DFT results

When Si(CH3)3* dissociation into Si(CH3)2* and CH3* on Pt(111) is calculated with optB88-vdW//rev-vdW-DF2 (remark: not checked against measurements), the ΔE_rxn (species adsorbed separately) is -0.50 eV.
When Mo on the Zr site in monoclinic ZrO2 [#14] (lowest formation energy configuration for each q) is calculated with DD-r2SCAN (remark: not checked against measurements), the trap level Et − Ev (2+/+) is 2.36 eV, the pressure coefficient of the energy separation from the VBM up to the (+2/+1) level is 5 meV/GPa and the pressure coefficient of EC − ε(+2/+1) is -3 meV/GPa.
We ran transition-state theory with Eckart tunneling on PW6B95-D3(BJ)//ωB97X-D3(BJ) on the protolytic elimination of HBr from W(CH3O)2Br3 + CH3OH to form W(CH3O)3Br2 in the gas phase (remark: the same calculation in ωB97M-V missed its lab check on rates; overstated, as the saddle lies below the reactants; strong spin-orbit coupling is left out) and found that its log10(k∞/cm³ molecule⁻¹ s⁻¹) at 100 °C is -15.0, its log10(k∞/cm³ molecule⁻¹ s⁻¹) at 200 °C is -14.9, its log10(k∞/cm³ molecule⁻¹ s⁻¹) at 300 °C is -14.8 and its log10(k∞/cm³ molecule⁻¹ s⁻¹) at 400 °C is -14.8.
When cation-deficient wurtzite Al0.75Sc0.25N with 2.08% of cation sites vacant to compensate Si on 6.25% of cation sites ((0001) film, 0% biaxial strain, Al32Sc12Si3N48 SQS cell, homogeneous polarization switching via the h-BN-like structure) is calculated with PBEsol (remark: the same calculation in r2SCAN+rVV10 missed its lab check; real films switch at far lower fields), the forward-switching intrinsic Ec, from the steepest gradient of the energy–polarization path is 23.5 MV/cm and the Ec (intrinsic, max. path slope, backward) is 24.3 MV/cm.
When an O atom (in C3H8AlO2; bonded to C and Al; accepting 2 H bonds from O) of the adsorbed product of the step O-AlMe(OiPr)* + H2O → O-Al(OH)(OiPr)* + CH4 (earlier: AlMe2(OiPr) monomer binds at O-H and loses Me as CH4) on hydroxylated hexagonal La2O3(0001), with 10.0 OH per nm² (coverage 0.83 per nm²) is calculated with r2SCAN ΔSCF on r2SCAN+rVV10 geometries (remark: its lab check passed, but had no case like this; one of several forms of this termination; the surface is metastable, as it has a lower form; the substrate's O line converged slowly; the product may have lower forms), the initial-state O 1s chemical shift referenced to the substrate signal is 1.55 eV.
We ran HSE06 on r2SCAN geometries on a Ga atom (bonded to 4 O; 3.36 Å from the defect) at interstitial H (charge -1; as H on metal; nearest metals Zn at 1.6 Å, Zn at 1.8 Å, Ga at 3.1 Å, Ga at 3.2 Å and Zn at 3.3 Å) in a-Ga-Zn-O (cation ratio Ga:Zn = 1:1) (remark: such values missed their lab check; a learned potential made the glass; usually not the lowest form at this charge) and found that its ⁷¹Ga C_Q is 16.9 MHz.
When a vacancy of Al in θ-Al2O3 [C2/m] (on the Al site with 4 O neighbours at a mean 1.77 Å, net spin 2 μB at charge -1 and 1 μB at charge -2, in a metastable form at charge -1) is calculated with HSE06 (remark: such values missed their lab check), the PL band width W(0 K) for electron capture by the -1 state is 0.74 eV.
When the open step along [11-2] on the (111) surface of CoSi2 (fluorite structure, unreconstructed, one layer high) is calculated with RPBE on rescaled PBEsol geometries (remark: not checked against measurements; not resolved from the numerical error), the prefactor A of the repulsive energy per unit length A/w² between steps a distance w apart is 385 meV Å.
When outward diffusion of F at the Si-terminated TaSi2(10-12) surface (the most weakly bound atom of an adsorbed layer of 4.9 F atoms/nm² (5 per cell), with the others left on the surface, from its most stable site up to 2.15 Å deep to that on the surface) is calculated with BEEF-vdW on rescaled rev-vdW-DF2 geometries (remark: not checked against measurements; a host atom moved far off its site), the overall ΔE‡ (no ZPE correction) is 0.30 eV.
When a Ga atom (bonded to 5 O; 3.63 Å from the defect) at interstitial H (charge +1; as a hydroxyl; nearest metals Zn at 2.3 Å, Zn at 2.4 Å, Zn at 2.6 Å, In at 2.8 Å and Zn at 3.0 Å) in amorphous 5:1:3 indium-gallium-zinc oxide is calculated with HSE06 on r2SCAN geometries (remark: such values missed their lab check; a learned potential made the glass), the ⁷¹Ga C_Q is 12.8 MHz.
When Zn migration by the vacancy mechanism in TiSi2 [Cmcm] (on Si's site, paired with a vacancy of Si, axes a < c < b) is calculated with r2SCAN (remark: this method missed its lab check), the Ea for diffusion at constant cv is 1.05 eV.
We ran r2SCAN on an O atom (bonded to 3 Ga; 3.88 Å from the defect) at interstitial H (charge +1; as a hydroxyl; nearest metals Ga at 2.5 Å, Zn at 2.6 Å, Ga at 3.2 Å, Zn at 3.3 Å and Ga at 3.3 Å) in a-Ga-Zn-O (cation ratio Ga:Zn = 2:1) (remark: not checked against measurements; a learned potential made the glass; includes a lasting rearrangement of the glass; without the cell's charged background, about 0.2 eV higher per unit of positive charge; with the core hole its sign may differ) and found that its O 1s XPS binding energy shift (initial-state approximation) referenced to the mean of all O sites in the defect-free film is 0.50 eV and its initial-state O 1s core-level binding energy shift relative to the same atom in the defect-free structure is 0.15 eV.
We ran HSE06 on Sc on the Al site neighboring a N vacancy in wurtzite AlN (charge -2, spin 1/2, about C1 symmetry, nucleus: Al with 4 N at 1.86 to 1.90 Å, 5.27 Å from the atom with the most spin) (remark: the isotropic part lacks core polarization) and found that its principal ²⁷Al hyperfine coupling of smallest magnitude is 26.2 MHz, its ²⁷Al principal hyperfine constant Aii (middle in magnitude) is 26.4 MHz and its largest-magnitude principal component of A(²⁷Al) is 31.9 MHz.
We ran DD-RSH-CAM on P on Al's site in Al8SbAs7 [F-43m] (an ordered alloy, on the 16e site with 3 As + 1 Sb neighbours at a mean 2.49 Å) and found that its highest stable charge state is 2 e and its lowest stable net charge is 0.00 e.
When a supported Mn_3 cluster on bare MgO(100) (most stable structure that is 3D or stands on the surface) is calculated with r2SCAN+rVV10, the shortest Mn-Mn bond length in the cluster is 2.54 Å, the shortest adsorbate–O(surface) distance is 1.96 Å, the Bader net charge on the supported cluster (positive = electron-deficient) is -0.05 e, the total Hirshfeld spin moment of the cluster is 3.0 μ_B and the cluster–support adhesion energy, E_adh (gas-phase cluster fixed in the adsorbed geometry as reference, positive for binding) is 2.44 eV.
We ran HSE06 ΔSCF on r2SCAN geometries on an In atom (with a share of the trapped electrons; neighbours O at 2.25, 2.30, 2.35 and 2.44 Å; nearest metal Zn at 3.21 Å; 2.29 Å from the defect) at an O vacancy (charge 0; the missing O was bonded to 1 In, 1 Ga and 1 Zn; nearest metals In at 2.3 Å, Zn at 2.3 Å, Ga at 2.6 Å, Ga at 2.6 Å and Zn at 3.2 Å) in amorphous In-Ga-Zn oxide (In:Ga:Zn = 1:4:1) (remark: not checked against measurements; a learned potential made the glass; it may ionize in a larger cell; includes a lasting rearrangement of the glass) and found that its EB(In 3d) − ⟨EB(In 3d, defect-free film)⟩ is -1.38 eV.